DFT-r2SCAN gives Pb$_4$CmF$_{11}$ in R3m a conduction-band effective mass of 20.00 mₑ.
DFT-r2SCAN gives ScNbSi$_2$O$_8$ in I$\bar{4}$m2 a conduction-band effective mass of 2.60 mₑ.
DFT-r2SCAN predicts that Cs$_2$BaNb$_2$O$_7$ in C2/m has a conduction-band effective mass of 0.79 mₑ.
r2SCAN+rVV10 gives CsCaErBr$_6$ in P312 a conduction-band effective mass of 4.10 mₑ.
DFT-r2SCAN gives Li$_2$ScInO$_4$ in P2/m a conduction-band effective mass of 0.48 mₑ.
DFT-r2SCAN predicts that CuMgPu$_2$O$_8$ in Cmmm has a conduction-band effective mass of 1.60 mₑ.
r2SCAN+U gives Li2V3O6 in P1 a conduction-band effective mass of 35.00 mₑ.
DFT-r2SCAN predicts that Ag2VF7 in C2/c has a conduction-band effective mass of 35.00 mₑ.
r2SCAN+rVV10 gives K2HgPo in Fm-3m a conduction-band effective mass of 0.34 mₑ.
r2SCAN+rVV10 gives PaOCl in R$\bar{3}$m a conduction-band effective mass of 3.20 mₑ.
DFT-r2SCAN gives RbScHBP2O9 in P-1 a conduction-band effective mass of 33.00 mₑ.
DFT-r2SCAN gives LiBaErS$_3$ in Cmcm a conduction-band effective mass of 0.48 mₑ.
DFT-r2SCAN predicts that La$_4$Cu$_4$O$_4$Se$_3$S in P4mm has a conduction-band effective mass of 0.62 mₑ.
r2SCAN+U predicts that LiMoP$_2$O$_7$ in P2$_1$ has a conduction-band effective mass of 2.70 mₑ.
DFT-r2SCAN predicts that Sc$_3$Al$_3$C$_2$O$_5$ in P6$_3$/mmc has a conduction-band effective mass of 0.56 mₑ.
DFT-r2SCAN predicts that Li3B5O8(OH)2 in P41212 has a conduction-band effective mass of 0.66 mₑ.
r2SCAN+U predicts that Rb$_2$NaNi$_2$F$_7$ in I4/mmm has a conduction-band effective mass of 4.50 mₑ.
DFT-r2SCAN predicts that G-lanthanum disilicate has a conduction-band effective mass of 17.00 mₑ.
r2SCAN+U predicts that LaCr$_2$CmO$_6$ in Pmc2$_1$ has a conduction-band effective mass of 1.20 mₑ.
DFT-r2SCAN predicts that CuGaCl4 in Pna21 has a conduction-band effective mass of 0.55 mₑ.
DFT-r2SCAN predicts that Rb$_3$NaIrO$_4$ in C2/c has a conduction-band effective mass of 30.00 mₑ.
r2SCAN+rVV10 predicts that Ti(HAsO4)2·H2O in P21/c has a conduction-band effective mass of 3.70 mₑ.
r2SCAN+rVV10 gives C$_{16}$H$_{20}$O in P$\bar{1}$ a conduction-band effective mass of 37.00 mₑ.
DFT-r2SCAN gives LiAg2US4 in P2/m a conduction-band effective mass of 4.60 mₑ.